{"formula": "P42/nmc tetragonal Hf0.5Zr0.5O2 containing 3.12% calcium and 6.25% tantalum on the metal sites", "case": "0 GPa, Zr15Hf14Ta2CaO64 quasirandom supercell, single configuration", "xc": "r2SCAN+rVV10", "remark": "the tetragonal cell is distorted, and is tetragonal only on average", "mean Z* of Ta [e]": 6.29, "mean Z* of Hf [e]": 5.31, "mean Z* of Zr [e]": 5.39, "mean Z* of Ca [e]": 2.51, "mean Z* of O [e]": -2.66}